First-principles data

## cobalt chromate in Pnma, #62
r²SCAN+U results
magnitude of the Cr quadrupole coupling constant: 9.35 MHz
highest ν$_{NQR}$(Cr): 4.69 MHz

## YFeNiP2 in I-4m2
r²SCAN results
magnitude of the Ni quadrupole coupling constant: 2.63 MHz
highest ν$_{NQR}$(Ni): 1.32 MHz
EFG tensor eigenvalue V$_{zz}$ for P: 5.86 ×10²¹ V/m²
EFG asymmetry parameter η at the P site: 0.30

## Rb2Mg(SO4)2·6H2O in P21/c
r²SCAN results
magnitude of the Mg quadrupole coupling constant: 4.68 MHz
highest ν$_{NQR}$(Mg): 1.34 MHz
EFG tensor eigenvalue V$_{zz}$ for S: -0.68 ×10²¹ V/m²
EFG asymmetry parameter η at the S site: 0.66
magnitude of the S quadrupole coupling constant: 1.14 MHz
highest ν$_{NQR}$(S): 0.611 MHz

## Co$_{2}$Ga intermetallic in I4/mmm, #139
r²SCAN results
magnitude of the Ga quadrupole coupling constant: 14.4 MHz
highest ν$_{NQR}$(Ga): 7.22 MHz

## calcium platinum aluminum germanide (Ca$_{2}$Pt$_{3}$AlGe$_{4}$) in P$\bar{4}$m2, #115
r²SCAN results
magnitude of the Al quadrupole coupling constant: 4.84 MHz
highest ν$_{NQR}$(Al): 1.45 MHz

## RuCu$_{2}$Al$_{3}$ intermetallic in P4/mmm, #123
r²SCAN results
magnitude of the Cu quadrupole coupling constant: 17.7 MHz
highest ν$_{NQR}$(Cu): 8.85 MHz

## ordered Rb$_{0.5}$Na$_{0.5}$Hg$_{2}$ in P6/mmm, #191
r²SCAN results
magnitude of the Na quadrupole coupling constant: 1.82 MHz
highest ν$_{NQR}$(Na): 0.910 MHz

## SrGdAuSe3 in Cmcm
r²SCAN+rVV10 results
magnitude of the Gd quadrupole coupling constant: 152 MHz
highest ν$_{NQR}$(Gd): 78.1 MHz

## potassium lithium thorium telluride (K$_{2}$Li$_{2}$ThTe$_{4}$) in C2/m, #12
r²SCAN+rVV10 results
magnitude of the Li quadrupole coupling constant: 0.024 MHz
highest ν$_{NQR}$(Li): 0.014 MHz
EFG tensor eigenvalue V$_{zz}$ for Th: 8.32 ×10²¹ V/m²
EFG asymmetry parameter η at the Th site: 0.57
magnitude of the Th quadrupole coupling constant: 626 MHz
highest ν$_{NQR}$(Th): 178 MHz

## La$_{2}$Cu$_{4}$Al$_{5}$ intermetallic in Fmmm, #69
r²SCAN results
magnitude of the Cu quadrupole coupling constant: 12.0 MHz
highest ν$_{NQR}$(Cu): 6.63 MHz

## Zr$_{2}$Pt$_{2}$Zn intermetallic in P4/mbm, #127
r²SCAN results
magnitude of the Zn quadrupole coupling constant: 11.9 MHz
highest ν$_{NQR}$(Zn): 3.56 MHz

## Co(C$_{2}$H$_{8}$N$_{2}$)(C$_{2}$O$_{4}$) in P$\bar{1}$, #2
r²SCAN+rVV10 results
magnitude of the Co quadrupole coupling constant: 100 MHz
highest ν$_{NQR}$(Co): 19.5 MHz

## Ra$_{3}$Ir(CN)$_{3}$ in P6$_{3}$/m, #176
r²SCAN results
magnitude of the N quadrupole coupling constant: 1.63 MHz
highest ν$_{NQR}$(N): 1.59 MHz

## strontium zinc tin selenide (SrZnSnSe$_{4}$) in Ama2, #40
r²SCAN+rVV10 results
magnitude of the Zn quadrupole coupling constant: 9.06 MHz
highest ν$_{NQR}$(Zn): 2.48 MHz
EFG tensor eigenvalue V$_{zz}$ for Sn: -5.98 ×10²¹ V/m²
EFG asymmetry parameter η at the Sn site: 0.24

## lithium barium iron nitride (Li$_{3}$BaFeN$_{3}$) in R$\bar{3}$, #148
r²SCAN results
magnitude of the N quadrupole coupling constant: 0.827 MHz
highest ν$_{NQR}$(N): 0.662 MHz

## ordered Zr$_{0.5}$Ti$_{0.5}$Sb$_{0.5}$P$_{0.5}$ in P$\bar{6}$m2, #187
r²SCAN results
magnitude of the Ti quadrupole coupling constant: 7.28 MHz
highest ν$_{NQR}$(Ti): 1.56 MHz
EFG tensor eigenvalue V$_{zz}$ for P: 0.74 ×10²¹ V/m²
EFG asymmetry parameter η at the P site: 0.00